DFT results

DFT-r2SCAN run on cubic diamond (C), carbon-vacancy-assisted migration of carbon-site germanium, path: the lowest for long-range travel, charge -2 (remark: a rival form or path lies close; this method missed its lab check) finished: migration barrier at a hydrostatic volume change of -1.5% = 8.424 eV, migration barrier at a hydrostatic volume change of +1.5% = 7.966 eV, migration barrier at -2% biaxial strain in the (001) plane in the most favourable orientation = 7.969 eV, migration barrier at +2% biaxial strain in the (001) plane in the most favourable orientation = 7.281 eV, migration barrier at -1% strain under uniaxial stress along [110] in the most favourable orientation = 8.068 eV, migration barrier at +1% strain under uniaxial stress along [110] in the most favourable orientation = 8.153 eV
ωB97M-V//ωB97X-D3(BJ) run on gaseous InCl2(OPh), name: dichloro(phenoxo)indium (remark: not checked against measurements) finished: vertical ionization energy = 8.44 eV, adiabatic ionization energy = 7.89 eV, vertical electron affinity = 1.03 eV, adiabatic electron affinity = 2.50 eV, anion vertical detachment energy = 3.56 eV
harmonic transition-state theory on RPBE//rev-vdW-DF2 run on SiHBr3* → SiBr3* + H* on the Si-terminated Mo3Si(110) surface (remark: the barrier may be too low, as DFT didn't follow the whole path; it probably has a faster way to split; the reactant is unbound in this method, so this means little) finished: log10 of the forward rate constant in s⁻¹ (200 °C) = 8.7, log10 of the forward rate constant in s⁻¹ (300 °C) = 9.4, log10 of the forward rate constant in s⁻¹ (400 °C) = 9.8
RPBE run on dangling bond on an N atom bonded to two Si and one Ga, near Si3N4/polar-Al0.25Ga0.75N interfaces, 1.1 Å into the amorphous Si3N4 from interface 1, the metal face, (0001), of Al0.25Ga0.75N against Si3N4, total charge 0, reaction: N-H + H′2 → N-H′ + HH′ (remark: one path at one site in one model; an end point may not be fully relaxed; more than one step, with one saddle converged; not checked against measurements) finished: energy of the transition state relative to the neutral passivated site alone and H2 in the gas = 3.79 eV
r²SCAN+rVV10//rev-vdW-DF2 run on CrB-type NbB (Cmcm) (remark: not checked against measurements) finished: harmonic free energy of formation at 200 °C = -0.850 eV/atom, harmonic free energy of formation at 300 °C = -0.845 eV/atom, harmonic free energy of formation at 400 °C = -0.841 eV/atom
DFT-r2SCAN run on Cu (fcc) sigma-3 (111)[1-10] symmetric tilt grain boundary containing Ta, solute at its minimum-energy site, area per solute 0.66 nm² finished: shortest Ta-Cu distance from the solute = 2.58 Å, Bader charge of the Ta solute = 1.19 e, Voronoi volume of the Ta solute = 12.3 Å³
rev-vdW-DF2 run on the reaction WCl5* → WCl4* + Cl* on Si-terminated tetragonal WSi2(112) precovered with 14.5 Si per nm², 1.24 nm² cell (remark: the search may have missed a lower arrangement of the layer) finished: W-Cl distance in the transition state (breaking bond) = 3.66 Å, magnitude of the transition state's imaginary frequency (rigid slab) = 16 cm-1, net Bader charge on the adsorbate in the transition state = -1.40 e, zero-point correction to the forward barrier = -0.01 eV
RPBE//PBE0-D3(BJ) run on gas-phase reaction cyclo[C(CH2CH3)(SiCl3)CHCHCHCH] → cyclo[C(SiCl3)CHCHCHCH] + C2H5 finished: reaction enthalpy at 298 K = 223.0 kJ/mol
r²SCAN+rVV10 run on free-standing (010) slab of polar orthorhombic (Pca21) Hf0.5Zr0.5O2 with 6 cation layers, polar axis c, Hf and Zr in alternate planes, in-plane lattice relaxed, with areas as cut, bare (remark: not checked against measurements) finished: lower principal in-plane strain from the bulk's lattice (positive if tensile) = -0.70 %, higher principal in-plane strain from the bulk's lattice (positive if tensile) = 1.12 %, energy gained by relaxing the in-plane lattice = 4.6 meV per cation
LAK run on RhGe (Pnma), after r2SCAN structural relaxation, unit cell with b < a < c finished: product ρλ of resistivity and mean free path (constant mean free path, along a) = 33.2 ×10⁻¹⁶ Ω m², product ρλ of resistivity and mean free path (constant mean free path, along b) = 7.73 ×10⁻¹⁶ Ω m², product ρλ of resistivity and mean free path (constant mean free path, along c) = 18.5 ×10⁻¹⁶ Ω m², product ρλ of resistivity and mean free path (constant mean free path, from the conductivity's mean over directions) = 14.1 ×10⁻¹⁶ Ω m²
DD-r²SCAN + one-dimensional multiphonon theory with HSE06 coupling run on 4H-SiC (P6_3mc), phosphorus substitutional on carbon adjacent to a silicon vacancy defect (P_C–Vac_Si), hexagonal (h) Si site and quasicubic (k) C site, spin moment 0 μB (q = -1) and 1 μB (q = -2), metastable at q = -2 (remark: the same atoms are lower as another defect; a lower electronic state was found; such values missed their lab check badly, and real capture can be far faster) finished: direct multiphonon capture cross-section at 300 K (electron capture at charge -1) = 2.8e-17 cm²
r²SCAN+rVV10 run on bare (100) face of TiN, reaction EtSH → SH* + C2H5* (EtSH = ethanethiol), supercell area of 1.16 nm² (remark: this method missed its lab check on barriers; a lower path may exist) finished: activation barrier (from the adsorbed state) = 0.93 eV, transition-state energy (relative to the separated reactants) = 0.08 eV
rev-vdW-DF2//r²SCAN+rVV10 run on monolayer MoS2, with one top S in 16 missing, etch step HCl(g) → Cl (on 1 Mo) + H (on 2 Mo) (HCl splitting its H-Cl bond, starting over Mo and S), 1.40 nm² cell (remark: not checked against measurements) finished: activation barrier (from the adsorbed state) = 0.64 eV, transition-state energy (relative to the separated reactants) = 0.41 eV, reverse barrier = 0.52 eV, overall barrier (largest rise from any state to a later one) = 0.64 eV
DFT-HSE06 run on monoclinic (P21/c) ZrO2 with Y on 12.5% of the cation sites, Ti on 6.25% of the cation sites and compensating vacancies on 3.12% of the O sites, stress-free, one quasi-random Zr26Y4Ti2O62 cell finished: mean static permittivity (at fixed strain) = 20.4, lowest principal static permittivity (at fixed strain) = 16.7, middle principal static permittivity (at fixed strain) = 20.7, highest principal static permittivity (at fixed strain) = 23.9
ωB97M-V//ωB97X-D3(BJ) run on the gas-phase addition MoO2Cl2 + HCl → MoO(OH)Cl3 (remark: not checked against measurements; part of the path wasn't followed, so the barrier may be higher) finished: activation enthalpy at 298 K (from separated reactants, singlet path) = 64.3 kJ/mol
r²SCAN+rVV10 run on non-crystalline RuO2 skin on Ru(0001) carrying 3.8 OH groups per nm² (native oxide of ruthenium, modelled), bis(ethylcyclopentadienyl)ruthenium adsorbed on a full inhibitor layer of (dimethylamino)trimethylsilane (bound by SiMe3(NMe2) + H* → SiC3H9* + C2H7N; 2.5 per nm²), less one molecule per cell,, supercell area of 1.57 nm² (remark: one patch of a glass that a learned potential made) finished: shortest distance from the molecule's H to the surface's O = 2.06 Å, height of the precursor's Ru above the undisturbed layer's top heavy atom = 1.2 Å, net Bader charge of the adsorbed molecule = 0.26 e
HSE06 on r²SCAN geometries run on amorphous In-Ga-Zn oxide (In:Ga:Zn = 5:1:6), Zn atom (bonded to 4 O; to 5 O without the defect; 3.43 Å from the defect) at interstitial H (charge -1; as a hydroxyl; nearest metals In at 2.2 Å, Zn at 2.4 Å, Zn at 2.5 Å, In at 2.5 Å and In at 2.9 Å) (remark: such values missed their lab check; a learned potential made the glass; metals trap two of the electrons, and in HSE06 such forms are almost never as stable as charge +1; includes a lasting rearrangement of the glass) finished: quadrupole coupling C_Q of ⁶⁷Zn = -17.2 MHz
RPBE//rev-vdW-DF2 run on the reaction CHCO* → CH* + CO* on Pt(111) finished: activation barrier from the adsorbed reactant = 0.76 eV
HSE06 on r²SCAN geometries run on a-InGaZnO (In:Ga:Zn = 1:3:2), Ga atom (bonded to 4 O; 3.36 Å from the defect) at an O vacancy holding two H (charge 0; as two H on metals; the missing O was bonded to 2 In, 1 Ga and 1 Zn; nearest metals In at 1.6 Å, Ga at 1.8 Å, Zn at 2.7 Å, In at 3.3 Å and Ga at 3.8 Å) (remark: such values missed their lab check; a learned potential made the glass; the structure isn't a minimum in HSE06; includes a lasting rearrangement of the glass) finished: quadrupole coupling C_Q of ⁷¹Ga = -20.2 MHz
RPBE run on α-Ta, tantalum-vacancy-assisted migration of tantalum-site silicon, path: the lowest for long-range travel finished: migration barrier = 0.82 eV
r²SCAN + one-dimensional multiphonon theory with HSE06 coupling run on InGaZnO4 (P2/m), zinc on the gallium site adjacent to an oxygen vacancy defect (Zn_Ga–Vac_O), ordered cations, at the O site with nearest neighbours 2 Ga + 2 Zn (d_avg = 1.99 Å), spin moment 1 μB in the 0 charge state and 0 μB in the -1 charge state (remark: one charge is never the lowest (negative U); one charge would lose its carrier to a band; such values missed their lab check badly, and real capture can be far faster) finished: direct multiphonon capture cross-section at 300 K (electron capture at charge 0) = 2.6e-18 cm²
optB88-vdW//rev-vdW-DF2 run on the reaction MoO(OH)F2* → MoO2F2* + H* on Mo(110) (remark: this method puts whole depositions too far uphill) finished: reaction energy (each species adsorbed separately) = -0.97 eV
HSE06-D3//r²SCAN+rVV10 run on C2H6 adsorbed on F-terminated Si(100)-(2×1) with one F per dimer atom, molecular adsorbate, areal density 0.85 nm⁻² (remark: not checked against measurements) finished: adsorption energy (negative if bound) = -0.16 eV
HSE06 ΔSCF run on SiO2/Si(110) stack (structure 2), O atom (bonded to 2 Si at 1.61 Å with an angle of 123°; 3.5 Å from the defect's centre; 0.4 Å into the amorphous SiO2 from the interface) at a Si dangling bond (backed by three Si, a centre of the Pb family) (charge +1; 2.6 Å into the Si from the interface) in a stack (remark: atoms' shifts narrowly missed their lab check; one small model of the interface) finished: core-level O 1s binding-energy shift (relative to the mean line inside the amorphous SiO2 without the defect) = -0.57 eV